First-principles data

Task: estimate the PET-MAD-S 1.6+D3(BJ) (machine-learned potential) result for a nanosheet of InGaSe2.
Answer: heat of formation -0.59 eV/atom

Q: What does DFT (PBEsol) give for MgZnTe2 (P3m1)?
A: The density is 4.696 g/cm3, the ⟨dNN⟩ is 2.667 Å, the unit-cell edge length a is 4.393 Å, the unit cell dimension c is 7.296 Å and the mean bond length at the Mg site for 4-fold coordination is 2.755 Å.